First-principles data

LiCdBO3 (lithium cadmium borate) (P-6), neutral Li on the Cd site (Li_Cd), simulation box of 36 atoms
functional: r²SCAN
average outward relaxation of the first-neighbor shell around the defect: -0.044 Å
maximum host-atom displacement: 0.118 Å

In2AsSb (C2/m), (010) surface, 10.1 Å thin film
functional: HSE
average DOS within approximately ±0.2 eV of the Fermi level: 0.208 states/eV per atom

SnGe2SSe2 (P1), neutral S on the Se site (S_Se) (site 3 of 4), vs. pure elements, 36 atoms/cell
functional: DFT-LDA
remark: doubtful: it includes the strain energy of another functional's geometry
formation enthalpy: -0.27 eV

ScGaAl (Pnma), (001) surface, 7.9 Å thin film
functional: DFT-LDA
average DOS within approximately ±0.2 eV of the Fermi level: 0.658 states/eV per atom

post-perovskite sodium nickel fluoride, neutral vacancy on the F sublattice (V_F) (site 1 of 2), simulation box of 30 atoms
functional: r²SCAN
remark: not the ground state
maximum host-atom displacement: 0.120 Å

BaPdTe (I41md), (100) surface, 9.2 Å film
functional: GGA-PBEsol
E_surf: 0.78 J/m2

Li2In2STe3 (C2), neutral vacancy on the Te sublattice (V_Te) (site 2 of 2), vs. pure elements, 32 atoms/cell
functional: HSE
formation enthalpy: 2.07 eV

Hf3ZrPd2 (P4mm), (110) surface, 4.6 Å thin film
functional: SCAN+rVV10
E_vac − EF: 4.12 eV

GaAl4As3Sb2 (I-4m2)
functional: r²SCAN-L
remark: doubtful: it includes the strain energy of another functional's geometry
ΔHf: -0.40 eV/atom

Sc4Rh3Cu (P4/mmm)
functional: r²SCAN
lattice parameter a: 3.182 Å
cell length c: 13.19 Å

Y2Pt3NiGe4 (C222), substitutional Ga on the Ge site (Ga_Ge) (site 2 of 3), 1 in every 12 substituted
functional: WC
remark: doubtful: it includes the strain energy of another functional's geometry
energy of substitution: -0.28 eV

Mg2Cd3S3Se2 (Imm2), (100) surface, 6.2 Å thin film
functional: SG4
ionization potential: 5.46 eV